Relaxed structures from a DFT study of interstitial F in MgZn3Se4 (P-43m)

They can include metastable forms and reference structures, such as a clean host or a free molecule. Learned potentials proposed many of the starting structures, and made any amorphous part.

A periodic cell (FMg6Se24Zn18, charge -1), relaxed in r2SCAN with forces of up to 0.15 eV/Å left:
49
Lattice="-5.7376 -5.7376 5.7376 -5.7376 5.7376 5.7376 -5.7376 0 -11.4751" pbc="T T T"
Se -9.968 -1.521 -7.176
Se -7.217 1.447 -7.221
Mg -5.726 -0.005 -5.756
Mg -11.446 -0.043 -5.745
Zn -8.621 2.803 -5.741
Zn -8.473 -2.996 -5.634
Se -10.027 1.443 -4.265
Se -10.09 -4.24 -4.238
Se -7.233 -1.368 -4.244
Zn -2.884 -0.044 -2.861
Zn -5.731 2.801 -2.861
Zn -11.454 2.907 -2.902
Zn -11.484 -2.815 -2.806
Zn -8.667 -0.003 -2.795
Se -12.958 1.483 -1.624
Se -15.734 -1.464 -1.464
Se -4.306 -1.518 -1.519
Se -9.977 4.295 -1.495
Se -7.248 -4.237 -1.391
Se -7.193 1.442 -1.439
Se -10.131 -1.357 -1.344
Zn -8.67 -2.809 0.012
Mg -5.709 -0.04 -0.012
Zn -8.567 2.907 -0.026
Mg -11.681 0.222 0.214
F -12.801 1.357 1.335
Se -1.469 -1.445 1.429
Se -9.995 -4.291 1.469
Se -12.958 -1.613 1.483
Se -7.183 -1.478 1.475
Se -9.839 1.485 1.485
Se -4.271 1.453 1.467
Se -7.167 4.285 1.47
Zn -11.584 2.731 2.723
Zn -14.245 0.074 2.766
Zn -5.713 -2.868 2.878
Zn -8.539 -0.008 2.889
Zn -2.887 -0.041 2.875
Zn -5.727 2.862 2.873
Se -7.219 -4.274 4.243
Se -10.007 -1.471 4.254
Se -7.169 1.467 4.302
Mg -5.739 -5.709 5.722
Zn -8.616 -2.889 5.725
Mg -11.477 0.016 5.716
Zn -8.617 2.891 5.707
Se -7.215 -1.486 7.182
Se -10.014 1.477 7.171
Zn -8.623 -0.01 8.546

A periodic cell (FMg6Se24Zn18, charge +1), relaxed in r2SCAN with forces of up to 0.11 eV/Å left:
49
Lattice="-5.7376 -5.7376 5.7376 -5.7376 5.7376 5.7376 -5.7376 0 -11.4751" pbc="T T T"
Zn -8.308 0.267 -8.865
Se -7.039 1.577 -7.325
Se -10.041 4.293 -7.144
Mg -5.597 0.089 -5.816
Zn -8.558 2.876 -5.82
Zn -7.976 -2.805 -5.741
Se -10.234 -3.254 -5.13
Se -9.943 1.474 -4.337
Se -7.014 -1.301 -4.228
Se -12.955 4.217 -4.243
Zn -11.547 -2.497 -2.993
Zn -8.576 0.061 -2.872
Zn -5.697 2.833 -2.864
Zn -11.381 2.861 -2.91
Zn -2.895 -0.049 -2.837
Se -7.303 -4.294 -1.591
Se -12.857 1.404 -1.569
Se -9.953 -1.438 -1.522
Se -4.306 -1.483 -1.436
Se -7.165 1.461 -1.443
Se -9.984 4.131 -1.37
Zn -8.596 -2.881 -0.026
Mg -11.422 -0.027 -0.009
Mg -5.757 -0.042 0.045
Zn -8.556 2.784 0.09
Mg -17.017 0.041 0.25
Se -12.874 -1.544 1.417
Se -9.941 -4.255 1.482
Se -7.252 -1.488 1.5
Se -10.014 1.425 1.506
Se -4.342 1.463 1.549
Se -7.21 4.277 1.486
F -15.833 0.198 1.766
Zn -5.976 -2.984 2.947
Zn -14.284 -0.304 2.938
Zn -8.643 -0.043 2.913
Zn -11.442 2.848 2.887
Zn -5.788 2.925 2.943
Se -10.052 -1.477 4.303
Se -7.275 1.502 4.276
Se -7.281 -4.42 4.403
Se -4.53 -1.659 4.525
Zn -8.683 -2.913 5.73
Mg -11.548 0.037 5.709
Mg -5.88 0.105 5.821
Zn -8.682 2.87 5.764
Se -7.458 -1.321 7.192
Se -10.149 1.543 7.229
Zn -8.816 0.084 8.636

A periodic cell (FMg6Se24Zn18, atomic moments summing to 0.7 μB), relaxed in r2SCAN:
49
Lattice="-5.7376 -5.7376 5.7376 -5.7376 5.7376 5.7376 -5.7376 0 -11.4751" pbc="T T T"
Se -7.171 1.501 -7.254
Zn -8.476 -2.598 -5.872
Zn -8.594 2.88 -5.763
Mg -5.688 0.076 -5.744
Se -10.333 -3.501 -4.613
Se -7.161 -1.356 -4.254
Se -10.005 1.516 -4.266
Zn -5.763 -2.864 -2.886
Zn -8.605 0.071 -2.857
Zn -11.498 2.895 -2.865
Zn -11.595 -2.595 -2.754
Zn -2.821 -0.012 -2.824
Se -7.332 -4.299 -1.599
Se -4.288 -1.475 -1.481
Se -13.001 1.501 -1.465
Se -9.992 -1.363 -1.409
Se -7.172 1.479 -1.437
Se -10.038 4.15 -1.319
Zn -8.618 -2.872 -0.018
Mg -5.719 -0.01 0.018
Mg -11.507 0.075 0.033
Zn -8.574 2.805 0.096
Mg -17.012 -0.006 0.216
Se -12.819 -1.573 1.442
Se -4.259 1.52 1.426
Se -9.934 -4.28 1.49
Se -7.225 -1.471 1.458
Se -10.01 1.453 1.529
Se -7.187 4.284 1.467
F -15.712 -0.33 1.597
Zn -2.832 0.067 2.764
Zn -11.388 -2.914 2.899
Zn -5.793 -2.867 2.895
Zn -8.592 -0.011 2.893
Zn -5.713 2.895 2.855
Zn -14.268 -0.388 2.966
Se -4.289 -1.338 4.162
Se -7.2 1.504 4.245
Se -7.154 -4.321 4.329
Se -9.994 -1.452 4.286
Zn -8.561 -2.851 5.708
Mg -11.536 0.04 5.674
Mg -5.735 0.062 5.733
Zn -8.626 2.868 5.718
Se -7.299 -1.32 7.195
Se -10.088 1.515 7.169
Se -7.236 4.252 7.188
Zn -8.731 0.076 8.607
Se -10.008 -1.461 10

A periodic cell (FMg6Se24Zn18, charge +1), relaxed in r2SCAN:
49
Lattice="-5.7376 -5.7376 5.7376 -5.7376 5.7376 5.7376 -5.7376 0 -11.4751" pbc="T T T"
Se -7.211 1.431 -7.255
Zn -8.646 2.95 -6.039
Mg -5.677 0.003 -5.831
Zn -8.778 -2.834 -5.703
Mg -11.257 0.246 -5.667
F -10.145 1.794 -5.409
Se -7.074 -1.565 -4.37
Se -12.852 4.141 -4.257
Se -10.11 -4.253 -4.242
Se -10.219 0.515 -3.167
Zn -11.7 -2.842 -3.009
Zn -2.826 0.013 -2.94
Zn -7.922 0.059 -2.91
Zn -11.631 2.793 -2.589
Se -7.206 -4.276 -1.586
Se -10.274 -1.331 -1.606
Se -4.202 -1.474 -1.543
Se -9.985 4.202 -1.511
Se -13.176 1.437 -1.369
Se -6.967 1.542 -1.372
Mg -5.568 -0.041 0.03
Zn -8.593 2.847 -0.021
Zn -8.358 -2.992 0.091
Mg -11.671 0.012 0.086
Se -9.994 -4.22 1.377
Se -13.092 -1.601 1.44
Se -9.978 1.394 1.39
Se -7.198 4.269 1.397
Se -7.148 -1.443 1.45
Se -4.173 1.476 1.466
Zn -11.413 -2.799 2.804
Zn -2.816 -0.086 2.811
Zn -14.413 -0.021 2.794
Zn -11.345 2.816 2.822
Zn -5.742 2.846 2.8
Zn -5.709 -2.866 2.895
Zn -8.561 0.014 2.858
Se -7.204 -4.277 4.234
Se -9.986 -1.431 4.206
Se -7.16 1.458 4.223
Se -4.286 -1.399 4.27
Zn -8.607 -2.855 5.664
Mg -11.47 0.01 5.678
Zn -8.547 2.853 5.669
Mg -5.755 5.71 5.719
Se -7.244 -1.367 7.032
Se -10.037 1.541 7.117
Zn -8.656 0.033 8.452
Se -10.064 -1.377 9.849

A periodic cell (FMg6Se24Zn18, charge +1), relaxed in r2SCAN with forces of up to 0.20 eV/Å left:
49
Lattice="-5.7376 -5.7376 5.7376 -5.7376 5.7376 5.7376 -5.7376 0 -11.4751" pbc="T T T"
Zn -8.545 -0.057 -8.663
Se -7.163 1.491 -7.325
Zn -8.518 -2.976 -5.997
Mg -5.616 0.095 -5.939
Zn -8.516 2.865 -5.812
Se -7.017 -1.562 -4.58
Se -9.908 -4.215 -4.392
Se -9.899 1.384 -4.373
Se -12.861 4.201 -4.286
Se -4.308 1.421 -4.22
Zn -11.404 -2.871 -2.968
Zn -14.276 -0.121 -2.894
Zn -11.427 2.746 -2.941
Zn -2.86 -0.005 -2.841
Zn -5.794 2.827 -2.84
Zn -8.719 0.111 -2.689
Zn -5.636 -2.935 -2.183
Se -9.977 4.367 -1.739
Se -9.964 -1.524 -1.469
Se -12.8 1.287 -1.542
Se -7.273 -4.391 -1.352
Se -7.297 1.514 -1.343
Se -4.19 -1.357 -1.242
Zn -8.693 3.187 -0.104
Mg -17.149 -0.032 -0.005
Zn -8.64 -2.909 0.078
Mg -5.803 0.054 0.128
Mg -11.203 0.06 0.202
Se -10.953 2.565 1.248
Se -12.845 -1.495 1.398
Se -7.121 -1.62 1.479
F -9.774 0.264 1.477
Se -4.241 1.454 1.509
Se -7.251 4.213 1.535
Zn -14.244 0.039 2.655
Zn -5.658 -2.992 2.878
Zn -8.53 -0.324 2.942
Zn -5.732 2.79 2.901
Se -4.215 -1.505 4.187
Se -7.29 1.393 4.203
Se -4.253 4.213 4.25
Se -7.173 -4.316 4.282
Se -10.05 -1.576 4.334
Mg -5.715 -0.046 5.644
Zn -8.579 -2.942 5.749
Mg -11.465 -0.093 5.829
Zn -8.548 2.796 5.806
Se -7.153 -1.511 7.129
Se -9.943 1.371 7.218

A periodic cell (FMg6Se24Zn18, charge -1), relaxed in r2SCAN with forces of up to 0.16 eV/Å left:
49
Lattice="-5.7376 -5.7376 5.7376 -5.7376 5.7376 5.7376 -5.7376 0 -11.4751" pbc="T T T"
Se -7.252 1.472 -7.191
Se -9.98 -1.501 -7.131
Mg -11.473 -0.019 -5.724
Mg -5.763 0.018 -5.726
Zn -8.648 2.828 -5.71
Zn -8.482 -3.011 -5.569
Se -10.157 -4.213 -4.206
Se -7.24 -1.362 -4.198
Se -10.054 1.466 -4.241
Zn -5.771 -2.883 -2.889
Zn -2.895 0.016 -2.85
Zn -11.469 2.942 -2.881
Zn -11.528 -2.78 -2.776
Zn -8.693 0.011 -2.775
Zn -5.764 2.817 -2.827
Se -12.982 1.519 -1.617
Se -9.998 4.342 -1.476
Se -7.257 -4.194 -1.382
Se -15.759 -1.43 -1.433
Se -4.3 -1.442 -1.449
Se -7.238 1.473 -1.403
Se -10.158 -1.33 -1.318
Zn -8.688 -2.787 0.023
Mg -5.761 0.009 0.039
Zn -8.619 2.938 0.006
Mg -11.744 0.246 0.239
F -12.935 1.323 1.312
Se -10.025 -4.262 1.488
Se -12.987 -1.605 1.52
Se -7.224 -1.444 1.512
Se -1.495 -1.416 1.46
Se -9.917 1.529 1.521
Se -4.295 1.484 1.501
Se -7.202 4.31 1.5
Zn -14.276 0.119 2.773
Zn -5.727 -2.817 2.908
Zn -8.596 0.031 2.912
Zn -2.921 -0.02 2.914
Zn -5.752 2.894 2.905
Se -7.241 -4.23 4.264
Se -10.047 -1.442 4.283
Se -7.204 1.494 4.324
Mg -5.781 -5.684 5.739
Zn -8.648 -2.859 5.747
Mg -11.519 0.046 5.741
Zn -8.631 2.907 5.754
Se -7.25 -1.455 7.203
Se -10.053 1.508 7.197
Zn -8.652 0.021 8.568

A periodic cell (FMg6Se24Zn18, charge +1), relaxed in r2SCAN with forces of up to 0.15 eV/Å left:
49
Lattice="-5.7376 -5.7376 5.7376 -5.7376 5.7376 5.7376 -5.7376 0 -11.4751" pbc="T T T"
Mg -5.759 -0.037 -11.384
Se -7.334 1.325 -7.187
Se -10.014 -1.588 -7.135
Mg -5.664 -0.003 -5.859
Zn -8.594 -3.036 -5.765
Zn -8.644 2.86 -5.818
Se -7.069 -1.599 -4.466
Se -10.134 1.494 -4.416
Se -10.053 -4.242 -4.164
Zn -8.687 -0.154 -3.591
Zn -11.761 -3.003 -2.902
Zn -2.93 -0.029 -2.835
Zn -11.551 2.792 -2.819
Se -7.267 -4.279 -1.462
Se -4.345 -1.488 -1.45
Se -12.957 1.314 -1.494
Se -9.992 4.148 -1.485
F -11.164 -1.889 -1.32
Se -8.928 -0.564 -1.277
Se -7.363 1.274 -1.211
Mg -11.412 -0.298 -0.242
Zn -8.338 -2.824 0.131
Mg -5.71 -0.108 0.176
Zn -8.765 2.788 0.192
Se -9.971 -4.243 1.379
Se -13.013 -1.497 1.441
Se -10.187 1.317 1.511
Se -7.298 4.224 1.51
Se -4.303 1.438 1.562
Se -7.146 -1.498 1.73
Zn -11.361 -2.741 2.63
Zn -14.395 -0.05 2.891
Zn -2.947 -0.142 2.885
Zn -8.728 -0.035 2.935
Zn -11.501 2.815 2.907
Zn -5.811 2.843 2.913
Zn -5.727 -3.011 3.006
Se -7.265 -4.367 4.336
Se -10.124 -1.573 4.328
Se -7.312 1.445 4.273
Se -4.334 4.272 4.27
Mg -5.837 -0.072 5.651
Zn -8.672 -2.973 5.765
Mg -11.583 -0.049 5.764
Zn -8.677 2.838 5.757
Se -7.288 -1.506 7.165
Se -10.086 1.421 7.201
Se -7.248 4.19 7.231
Zn -8.682 -0.05 8.566

A periodic cell (FMg6Se24Zn18, charge +1), relaxed in r2SCAN with forces of up to 0.30 eV/Å left:
49
Lattice="-5.7376 -5.7376 5.7376 -5.7376 5.7376 5.7376 -5.7376 0 -11.4751" pbc="T T T"
Se -7.205 1.354 -7.315
Se -9.989 -1.518 -7.214
Zn -8.611 2.714 -5.929
Zn -8.575 -2.923 -5.764
Mg -11.412 0 -5.746
Mg -5.896 -0.01 -5.65
Se -10.189 -4.21 -4.345
Se -12.918 -1.443 -4.275
Se -9.946 1.505 -4.261
Se -7.253 -1.559 -4.207
Zn -14.333 -0.022 -2.865
Zn -8.642 -0.044 -2.862
Zn -2.794 -0.01 -2.949
Zn -11.535 -2.82 -2.831
Zn -11.583 2.704 -2.834
Zn -5.484 2.758 -2.66
Se -4.168 -1.471 -1.536
Se -7.187 1.478 -1.547
Se -10.057 -1.456 -1.436
Se -12.945 1.309 -1.366
Se -10.256 4.114 -1.312
Mg -5.696 -0.029 -0.097
Zn -8.679 -2.856 -0.044
Zn -8.565 2.824 -0.028
Mg -11.736 -0.304 0.238
F -12.74 -1.928 0.586
Se -7.124 -1.568 1.345
Se -9.951 1.342 1.337
Se -10.012 -4.289 1.412
Se -4.237 1.419 1.402
Se -7.156 4.24 1.401
Zn -11.235 2.892 2.707
Zn -5.678 -2.917 2.833
Se -12.79 -0.376 2.752
Zn -15.129 -0.129 2.841
Zn -2.895 -0.099 2.79
Zn -8.488 -0.036 2.751
Zn -5.696 2.819 2.81
Se -7.154 -4.316 4.204
Se -7.137 1.416 4.204
Se -4.249 4.223 4.244
Se -9.768 -1.503 4.28
Se -12.623 1.495 4.262
Zn -8.558 2.797 5.663
Mg -5.793 5.642 5.686
Zn -8.461 -2.951 5.766
Mg -11.292 -0.112 5.761
Se -9.932 1.444 7.195
Se -7.199 4.16 7.19

A periodic cell (FMg6Se24Zn18, atomic moments summing to 0.7 μB), relaxed in r2SCAN with forces of up to 0.19 eV/Å left:
49
Lattice="-5.7376 -5.7376 5.7376 -5.7376 5.7376 5.7376 -5.7376 0 -11.4751" pbc="T T T"
Se -9.94 -1.476 -7.162
Se -7.226 1.449 -7.245
Mg -5.755 -0.009 -5.757
Zn -8.608 2.844 -5.769
Zn -8.554 -2.897 -5.703
Mg -11.462 -0.046 -5.712
Mg -11.432 5.697 -5.747
Se -9.995 -4.289 -4.279
Se -7.175 -1.48 -4.251
Se -9.988 1.446 -4.282
Se -12.907 4.269 -4.255
Zn -2.825 0.014 -2.95
Zn -11.496 -2.895 -2.901
Zn -14.322 -0.027 -2.883
Zn -11.445 2.836 -2.878
Zn -8.569 -0.018 -2.829
Se -7.203 1.604 -1.562
Se -10.062 -1.481 -1.522
Se -4.117 -1.493 -1.537
Se -12.938 1.458 -1.489
Se -10.014 4.272 -1.488
F -7.104 -1.325 -0.709
Mg -5.786 -0.056 -0.283
Zn -8.53 -2.829 -0.132
Mg -11.452 0.01 -0.031
Zn -8.583 2.904 -0.03
Se -9.988 -4.275 1.395
Se -12.944 -1.459 1.391
Se -4.368 1.337 1.397
Se -9.97 1.474 1.44
Se -7.158 4.257 1.438
Se -7.364 -1.685 1.859
Zn -11.447 -2.84 2.759
Zn -14.329 -0.046 2.836
Zn -2.879 -0.016 2.834
Zn -5.721 2.827 2.824
Zn -11.439 2.872 2.9
Zn -5.59 -2.942 2.982
Zn -8.633 0.105 2.954
Se -12.91 1.398 4.216
Se -4.261 4.236 4.221
Se -7.195 -4.303 4.285
Se -10.001 -1.497 4.258
Se -7.147 1.471 4.304
Zn -8.658 -2.949 5.742
Mg -11.449 -0.002 5.724
Zn -8.539 2.892 5.744
Se -7.243 -1.525 7.174
Se -9.966 1.468 7.187

A periodic cell (FMg6Se24Zn18, charge -1), relaxed in r2SCAN with forces of up to 0.21 eV/Å left:
49
Lattice="-5.7376 -5.7376 5.7376 -5.7376 5.7376 5.7376 -5.7376 0 -11.4751" pbc="T T T"
Zn -8.507 -0.007 -8.555
Se -7.056 1.342 -7.095
Zn -8.612 -2.862 -5.744
Mg -11.454 -0.037 -5.738
Zn -8.497 2.8 -5.736
Mg -5.46 -0.194 -5.537
F -4.243 -1.286 -4.477
Se -10.005 -4.271 -4.297
Se -9.97 1.434 -4.308
Se -12.892 -1.504 -4.238
Se -7.278 -1.482 -4.248
Zn -2.981 -0.118 -3.013
Zn -5.707 -2.836 -2.898
Zn -11.453 2.84 -2.948
Zn -11.451 -2.933 -2.81
Zn -14.301 -0.029 -2.85
Zn -8.572 0.034 -2.839
Se -9.977 4.251 -1.647
Se -7.195 -4.264 -1.47
Se -9.989 -1.453 -1.473
Se -12.912 1.481 -1.476
Se -15.667 -1.502 -1.423
Se -4.274 -1.478 -1.399
Se -7.229 1.529 -1.414
Zn -8.565 -2.821 -0.005
Mg -11.44 0.01 -0.005
Mg -5.713 0.065 0.005
Zn -8.71 3.022 0.114
Se -9.978 -4.087 1.51
Se -12.896 -1.457 1.453
Se -7.14 -1.444 1.468
Se -9.986 1.412 1.505
Se -4.179 1.444 1.502
Se -7.057 4.251 1.513
Zn -14.307 0.02 2.813
Zn -5.734 -2.905 2.879
Zn -11.48 -2.824 2.94
Zn -8.571 -0.03 2.879
Zn -5.645 2.829 2.904
Se -7.222 -4.318 4.221
Se -4.254 -1.474 4.245
Se -9.957 -1.453 4.328
Se -7.171 1.462 4.28
Zn -8.535 -2.904 5.737
Mg -11.448 0.028 5.749
Zn -8.587 2.863 5.752
Se -9.96 1.453 7.232
Se -7.179 4.269 7.173
Mg -11.458 0.001 11.433

A periodic cell (FMg6Se24Zn18, charge -1), relaxed in r2SCAN with forces of up to 0.21 eV/Å left:
49
Lattice="-5.7376 -5.7376 5.7376 -5.7376 5.7376 5.7376 -5.7376 0 -11.4751" pbc="T T T"
Zn -8.56 -0.043 -8.618
Se -7.186 1.443 -7.209
Zn -8.501 2.933 -5.753
Zn -8.591 -2.861 -5.746
Mg -11.414 0.006 -5.712
Mg -5.696 -0.004 -5.733
Mg -11.45 5.703 -5.743
Se -9.981 -4.286 -4.306
Se -12.906 -1.484 -4.269
Se -7.171 -1.479 -4.273
Se -9.912 1.491 -4.33
Se -12.874 4.237 -4.239
Zn -11.448 -2.931 -2.876
Zn -2.813 -0.053 -2.898
Zn -5.709 -2.84 -2.809
Zn -8.592 0.024 -2.834
Zn -11.344 2.78 -2.772
Se -9.943 -1.593 -1.52
Se -13.036 1.478 -1.515
Se -7.056 1.48 -1.517
Se -9.939 4.376 -1.516
Se -4.221 -1.442 -1.427
F -10.059 1.392 -1.231
Mg -11.2 0.231 -0.199
Zn -8.721 2.695 -0.141
Zn -8.565 -2.915 -0.015
Mg -5.703 0.023 0.012
Se -12.781 -1.36 1.347
Se -7.218 4.191 1.42
Se -9.949 -4.283 1.471
Se -7.194 -1.458 1.464
Se -4.222 1.457 1.489
Se -9.946 1.48 1.674
Zn -11.422 -2.822 2.803
Zn -14.242 0.004 2.786
Zn -5.729 2.865 2.85
Zn -5.721 -2.869 2.85
Zn -8.55 -0.014 2.957
Se -7.166 -4.297 4.25
Se -9.958 -1.503 4.3
Se -4.26 -1.467 4.255
Se -12.891 1.448 4.273
Se -7.142 1.474 4.317
Zn -8.557 -2.909 5.74
Mg -11.47 -0.052 5.745
Zn -8.554 2.889 5.759
Se -10.008 1.467 7.17
Zn -8.62 -0.009 8.571
Se -9.984 -1.484 9.981

A periodic cell (FMg12Se48Zn36, charge -1), relaxed in r2SCAN with forces of up to 0.11 eV/Å left:
97
Lattice="5.7376 11.4751 5.7376 5.7376 5.7376 -11.4751 -5.7376 11.4751 -5.7376" pbc="T T T"
Se 1.383 18.69 -15.726
Zn 0.028 14.374 -14.326
Se 1.501 15.779 -12.972
Se 4.276 12.91 -12.919
Se 4.259 18.693 -12.853
Se 4.273 24.436 -12.92
Zn 2.877 8.62 -11.461
Mg 0.002 11.482 -11.47
Zn -2.861 14.354 -11.469
Zn 2.865 14.354 -11.513
Mg 0.013 17.224 -11.514
Mg 5.744 17.215 -11.462
Zn 2.852 20.097 -11.445
Se 4.235 10.034 -9.976
Se 1.491 12.948 -10.029
Se 7.191 12.958 -10.01
Se 4.266 15.739 -10.014
Se -1.463 15.781 -10.033
Se 1.45 18.677 -9.996
Se 4.262 21.501 -9.993
Se 7.173 24.395 -10.002
Zn 0.014 14.36 -8.67
Zn 2.871 5.764 -8.589
Zn 5.699 8.623 -8.592
Zn 8.594 11.51 -8.585
Zn 5.729 14.352 -8.612
Zn 2.863 17.204 -8.617
Zn 8.606 17.217 -8.602
Zn 5.732 20.086 -8.612
Zn 2.875 22.97 -8.588
Zn 0.012 8.664 -8.546
Zn 2.799 11.46 -8.547
Se -1.476 12.964 -7.368
Se 4.236 7.242 -7.174
Se 7.199 10.016 -7.198
Se 4.278 12.945 -7.218
Se 1.47 15.742 -7.213
Se 7.2 15.757 -7.197
Se 4.272 18.672 -7.215
Se 1.469 21.482 -7.205
Se 7.203 21.479 -7.205
Se 4.277 24.436 -7.201
Se 1.349 10.116 -7.092
Mg -0.012 5.739 -5.728
Zn 2.796 8.66 -5.746
Mg 5.726 11.483 -5.727
Zn 2.925 14.372 -5.746
Zn 8.61 14.363 -5.722
Mg 0.006 17.226 -5.742
Mg 11.464 17.214 -5.74
Mg 5.76 17.251 -5.719
Zn 2.873 20.069 -5.745
Zn -2.743 14.226 -5.644
Mg -0.218 11.705 -5.511
F -1.327 12.843 -4.393
Se 1.481 7.182 -4.267
Se -1.483 9.852 -4.25
Se 4.275 9.994 -4.268
Se 1.643 12.96 -4.254
Se 7.205 12.953 -4.26
Se -1.475 15.844 -4.251
Se 4.3 15.778 -4.262
Se 9.999 15.755 -4.25
Se 1.477 18.683 -4.265
Se 4.273 21.465 -4.29
Se 7.206 18.722 -4.237
Zn -2.761 11.546 -2.967
Zn -0.089 14.216 -2.998
Zn 2.854 5.703 -2.851
Zn 0.012 8.549 -2.857
Zn 5.727 8.599 -2.866
Zn 5.738 14.354 -2.858
Zn 0.001 20.083 -2.868
Zn 2.864 22.939 -2.914
Zn 0.026 2.901 -2.846
Zn 2.923 11.469 -2.841
Zn 2.854 17.186 -2.848
Se 4.264 7.205 -1.473
Se 1.464 10.009 -1.475
Se 1.44 15.708 -1.508
Se 7.21 15.756 -1.462
Se 4.269 18.667 -1.482
Se 1.476 21.482 -1.47
Se 1.506 4.234 -1.43
Se 4.292 12.959 -1.439
Mg 0.017 5.697 0.01
Zn 2.859 8.604 -0.009
Mg 5.744 11.474 0.008
Zn 2.849 14.372 -0.019
Mg 0.011 17.179 -0.025
Zn 2.855 20.032 -0.006
Se 4.264 10.006 1.467
Se 1.478 12.954 1.473
Se 7.193 12.959 1.456
Se 4.263 15.739 1.474
Zn 2.869 17.212 2.867
Se 4.267 12.957 4.266

A periodic cell (FMg12Se48Zn36, charge +1), relaxed in r2SCAN:
97
Lattice="5.7376 11.4751 5.7376 5.7376 5.7376 -11.4751 -5.7376 11.4751 -5.7376" pbc="T T T"
F 1.394 17.592 -15.488
Zn 2.876 16.976 -14.282
Se 1.424 15.662 -12.884
Zn 2.904 14.332 -11.479
Mg 0.003 17.242 -11.516
Zn 2.873 20.059 -11.516
Mg 5.611 11.579 -11.437
Se 4.057 10.117 -10.076
Se 1.474 12.953 -10.058
Se 4.255 21.481 -10.068
Se -1.465 15.734 -10.034
Se 4.297 15.755 -10.045
Se 1.48 18.682 -10.035
Zn 5.603 8.92 -8.692
Zn 0.117 14.41 -8.689
Zn 5.738 20.09 -8.675
Zn 2.866 22.954 -8.651
Zn 2.764 11.517 -8.556
Zn 5.731 14.344 -8.625
Zn 2.926 17.243 -8.642
Zn 8.556 17.19 -8.626
Zn 0.044 20.103 -8.633
Zn 5.695 25.825 -8.636
Se 4.366 7.235 -7.348
Se 7.237 10.011 -7.285
Se -1.269 12.884 -7.322
Se 7.194 21.48 -7.269
Se 1.489 9.938 -7.192
Se 4.263 12.938 -7.226
Se 7.181 15.724 -7.22
Se 1.537 15.772 -7.235
Se 9.969 18.553 -7.157
Se 4.293 18.713 -7.233
Se 1.499 21.489 -7.226
Se 4.253 24.409 -7.23
Zn 2.953 8.551 -5.793
Mg 5.767 11.479 -5.78
Zn 8.64 14.38 -5.751
Mg 5.729 17.212 -5.764
Mg 0.172 17.317 -5.77
Zn 8.549 20.036 -5.819
Mg 5.75 22.952 -5.785
Mg 0.09 11.426 -5.724
Zn -2.121 14.306 -5.668
Zn 2.913 14.363 -5.748
Zn 2.92 20.119 -5.749
Mg -5.497 11.604 -5.536
Se 1.515 7.149 -4.277
Se -1.434 9.98 -4.313
Se 4.308 9.985 -4.315
Se 1.52 12.941 -4.286
Se 7.22 12.955 -4.311
Se 4.274 15.76 -4.271
Se 10.038 15.784 -4.315
Se 7.187 18.674 -4.289
Se 4.304 21.518 -4.269
Se -1.224 15.901 -4.201
Se 1.536 18.768 -4.232
Zn 3.056 5.832 -2.944
Zn 0.047 8.605 -2.91
Zn 2.923 11.459 -2.899
Zn 5.749 14.342 -2.905
Zn 2.889 17.229 -2.862
Zn 8.625 17.217 -2.936
Zn 0.012 20.149 -2.856
Zn 5.737 20.066 -2.887
Zn 2.854 22.945 -2.882
Zn 0.099 14.312 -2.844
Se -1.538 12.929 -1.598
Se -1.474 7.243 -1.545
Se 1.493 10.011 -1.508
Se 4.297 12.939 -1.497
Se 1.502 15.744 -1.459
Se 7.235 15.75 -1.515
Se -1.447 18.711 -1.487
Se 4.296 18.677 -1.457
Se 1.206 4.21 -1.425
Se 4.318 7.234 -1.444
Se 1.478 21.54 -1.436
Mg -0.027 11.491 -0.09
Zn 2.876 8.646 0.001
Mg 5.76 11.472 -0.021
Zn 2.879 14.317 -0.02
Zn 8.576 14.32 -0.038
Mg 0.008 17.223 -0.025
Mg 5.757 17.172 -0.021
Zn 2.863 20.081 -0.036
Se 1.292 2.644 0.416
Se 1.476 7.214 1.438
Se 1.45 12.926 1.412
Se 4.252 15.734 1.44
Se 1.461 18.701 1.445
Se 4.273 10.029 1.453
Se 7.195 12.958 1.48
Zn 5.551 14.211 2.831
Zn 2.854 17.221 2.828
Zn 2.889 5.795 2.85
